* WN (space group Pm-3m), Mn on W's site: PBEsol on r²SCAN geometries μ(Mn) 1.20 μ_B
* free pair of neutral aluminum and yttrium atoms, energy: CM frame, scattering: classical, potential: repulsive part, state: lowest found: scalar-relativistic MP2 (remark: not checked against measurements) MTCS at 100 eV 3.90 Å², MTCS at 300 eV 2.17 Å², MTCS at 1000 eV 1.03 Å², MTCS at 3000 eV 0.481 Å²
* Al(N(CH3)2)(CH3)2 adsorbed on Mo(321): detailed balance with unit sticking on RPBE//rev-vdW-DF2 (remark: the same calculation in rev-vdW-DF2 missed its lab check on binding energies; some starts fell apart, so it may be short-lived) log10 of the desorption rate constant in s⁻¹ at 200 °C 3.7, log10 of the desorption rate constant in s⁻¹ at 300 °C 6.4, log10 of the desorption rate constant in s⁻¹ at 400 °C 8.3
* SiClOC(CH3)(CHC(CH3)(O))* on mixed Co/Si-terminated CoSi2(110): rev-vdW-DF2 d(C_ads–Si_surf), shortest 1.93 Å, d(O_ads–Si_surf), shortest 1.69 Å, d(C_ads–Co_surf), shortest 2.16 Å, d(Si_ads–Co_surf), shortest 2.14 Å, shortest Si_ads–Si_surf distance 2.70 Å, max. C-C bond length (adsorbate) 1.53 Å
* a 3-atom Ag cluster on bare GaN(10-10), lowest heaped or upright form: r²SCAN+rVV10 shortest Ag-Ag bond length in the cluster 2.62 Å, nearest-neighbour distance to surface N 2.26 Å, net Bader charge of the cluster 0.29 e, net spin magnetization of the cluster by Hirshfeld partitioning 0.4 μ_B, adhesion energy relative to the free cluster frozen in its supported geometry (positive = bound) 3.13 eV
* sapphire (Al2O3), Cu_Al defect, charge +1, spin 1/2, about C1 symmetry, nucleus: O with 1 Cu at 1.89 Å and 3 Al at 1.90 to 2.03 Å, 1.89 Å from the atom with the most spin: HSE06 a_iso(¹⁷O) -4.13 MHz, ¹⁷O dipolar hyperfine coupling T (A∥ = a_iso + 2T) 7.04 MHz, electric quadrupole interaction constant eQV_zz/h of O-17 -8.26 MHz, quadrupolar asymmetry parameter η_Q 0.40, site spin magnetisation (Voronoi-cell integration) -0.047 electrons, spin-up minus spin-down p occupation in the atom's PAW sphere -0.039 electrons
* non-crystalline InGaZnO4 carrying 6.9 OH per nm² of surface, O atom (in CH3O; bonded to C, and to Ga of the surface; accepting an H bond from O) of reacted MeOH (split into CH3O (on Ga) and H (on O)), adsorbed at a surface density of 0.86 × 10¹⁴ per cm²: r²SCAN on r²SCAN+rVV10 geometries (remark: one small patch, and a learned potential made the glass; the surface is metastable, as it has a lower form; other products may be lower) ground-state QTAIM charge of O -1.22 e, q_Bader(O) with the core hole (hole charge included) -0.70 e, change in adsorbate Bader electron population from the ground state to the core-hole state (overestimates electron transfer) 0.25
* bare TiN(100) surface relative to an amorphous Si3N4 surface with NH2 and NH densities of 4.3 and 4.3 nm⁻², initial uptake of bis(cyclopentadienyl)ruthenium after the inhibitor 3-hexyne (100 Pa; a layer with a one-molecule gap in each cell wherever it stays), p_precursor = 10 Pa: transition-state theory on rev-vdW-DF2//r²SCAN+rVV10 (no better than guessing on published processes) (remark: this method missed its lab check on sticking probabilities; first steps on ideal surfaces, not a film's selectivity; one patch of a glass that a learned potential made; the limits are for a further step that takes 1 s or no time; the slab has a lower form; this approach missed its lab check on selectivity; uptake on TiN(100) is rough) lower limit of the base-10 logarithm of the rate of uptake on TiN(100) relative to that on Si3N4 at 150 °C 11.9, lower limit of the base-10 logarithm of the rate of uptake on TiN(100) relative to that on Si3N4 at 250 °C 9.8, lower limit of the base-10 logarithm of the rate of uptake on TiN(100) relative to that on Si3N4 at 350 °C 7.1, upper estimate of the log10 relative uptake rate, TiN (100) versus Si3N4, at 150 °C 16.9, upper estimate of the log10 relative uptake rate, TiN (100) versus Si3N4, at 250 °C 13.9, upper estimate of the log10 relative uptake rate, TiN (100) versus Si3N4, at 350 °C 9.6
* gaseous WOI3, 10 Pa in 100 Pa of N2: unimolecular rate theory on r²SCAN-D4//PBE0-D3(BJ) (remark: the same calculation in ωB97M-V missed its lab check on main-group rates) lg(k_upper / s⁻¹) at 100 °C, one-step unimolecular decomposition, sum over channels -19.0, lg(k_upper / s⁻¹) at 200 °C, one-step unimolecular decomposition, sum over channels -11.9, lg(k_upper / s⁻¹) at 300 °C, one-step unimolecular decomposition, sum over channels -7.6, lg(k_upper / s⁻¹) at 400 °C, one-step unimolecular decomposition, sum over channels -4.6, temperature where the upper bound to the summed rate of one-step unimolecular decomposition pathways equals 0.01 s⁻¹ 530 °C
* bare wurtzite ZnO(10-10), recoil ejection of O from the surface, PKA: outermost O with 3 O–Zn bonds to the surface, direction: outward normal, cell: 1.34 nm², temperature: 0 K: r²SCAN molecular dynamics (remark: not checked against measurements) min. recoil energy required for ejection 6.89 eV, recoil threshold energy normalised by the frozen-atom removal energy 1.10
* [Al(CH3CH(CH2)CH3)2(acac)](ad) → [Al(CH3CH(CH2)CH3)(acac)](ad) + CH3CH(CH2)CH3(ad) on Al3Sc(111) (Al/Sc termination), acac: acetylacetonate: rev-vdW-DF2 (remark: this method missed its lab check) activation barrier relative to the adsorbed reactant 1.14 eV, E_a,app (from the gas-phase reactant) -0.48 eV
* NiAs-type NbS, r2SCAN-optimized geometry: HSE06 (remark: the lattice has imaginary phonons at 295 K in one or more functionals) ballistic conductance per unit area across the (0001) plane 0.856 ×10¹⁵ S/m², ballistic conductance per unit area across the (10-10) plane 0.995 ×10¹⁵ S/m², ballistic conductance per unit area across the (11-20) plane 0.999 ×10¹⁵ S/m², ballistic conductance per unit area across the (10-11) plane 0.977 ×10¹⁵ S/m²
* beta-Si3N4 (space group P63/m), N on Si's site, charge +2, spin 1/2, about Cs symmetry, nucleus: Si with 4 N at 1.73 to 1.75 Å, 3.35 Å from the atom with the most spin, mean of 2 alike: PBEsol on HSE06 geometries (remark: the isotropic part lacks core polarization) ²⁹Si isotropic hf coupling (A_xx + A_yy + A_zz)/3 3.18 MHz, ²⁹Si anisotropic HFCC A_aniso (A∥ = A_iso + 2A_aniso) -0.55 MHz
* AlCl3 adsorbed on Al-terminated RuAl(100): rev-vdW-DF2 ΔZPE of adsorption 0.02 eV, q_Bader(ads) -0.48 e, adsorption-induced work function shift Δφ for a surface area of 1.07 nm² per adsorbate 0.71 eV, maximum harmonic vibrational wavenumber of the adsorbate 432 cm^-1
* CH2NH* dissociation into CH2* and NH* on the Co/Si-terminated CoSi(100) surface: optB88-vdW//rev-vdW-DF2 (remark: the same calculation in rev-vdW-DF2 missed its lab check) activation barrier relative to the adsorbed reactant 1.38 eV, E_a,app (from the gas-phase reactant) -0.54 eV
* pristine (100) surface of TiN, reaction RuCp2 → C10H9Ru* + H* (by C-H scission, with the H going to the surface's N; RuCp2 = bis(cyclopentadienyl)ruthenium) at a full inhibitor layer of ethanol (bound by EtOH → C2H5O* + ½ H2; 6.7 per nm²), 1.78 nm² surface unit cell, gas-phase pressure of 10 Pa: transition-state theory on optB88-vdW//r²SCAN+rVV10 (remark: not checked against measurements; from a constrained structure, not a true saddle; the final products' energy is unknown; with estimated vibrations) log10(net TOF / s⁻¹) at 150 °C, without competing reactions -44.9, log10(net TOF / s⁻¹) at 250 °C, without competing reactions -36.2, log10(net TOF / s⁻¹) at 350 °C, without competing reactions -30.3